First-principles data

| crystal | space group | system | functional | result |
|---|---|---|---|---|
| luzonite (Cu3AsS4) | - | Ga(As), 1 in 5 | PBEsol | substitution energy E_sub -1.71 eV |
| scheelite zirconium orthogermanate | - | Ca(Zr), 1 in 4 | r2SCAN+D3(BJ)-ATM | net spin magnetization integrated over the cell 2 μ_B; largest atomic spin magnetic moment 0.227 μ_B |
| ordered Ba0.5Ca0.5F (11-20) | R-3m, #166 | 10.9 Å film | r2SCAN+rVV10+SOC | E_surf 0.54 J m⁻² |
| Pd5ZrCa4 | P4/mmm, #123 | - | r2SCAN | unit-cell edge length a 3.429 Å; unit-cell edge length c 17.89 Å; density 6.186 g/cc; mean nearest-neighbor separation 2.961 Å; shortest nearest-neighbor distance 2.820 Å |